First-principles data

Calculations on a Vac_{O}-N_{O} pair in theta-Al₂O₃ (charge 0, spin 1/2, on the O site with 3 Al at a mean 1.83 Å and the O site with 4 Al at a mean 1.93 Å, about Cs symmetry, nucleus: Al with 4 O at 1.87 to 1.95 Å and 1 N at 1.89 Å, 3.43 Å from the atom with the most spin, mean of 2 alike) with r2SCAN on HSE06 geometries (remark: this charge is never the stable one) yield a ²⁷Al quadrupolar coupling constant of -12.4 MHz and a Voronoi spin population of the atom of 0.086 electrons.

With r2SCAN+rVV10, we obtain for an isolated Ta adatom on Au(111) (remark: this method missed its lab check on barriers; the adatom is metastable, as it's lower once it enters or rearranges the surface) an Ed (hopping, easiest direction) of 0.070 eV and an energy barrier for the exchange mechanism with a surface atom of 0.109 eV.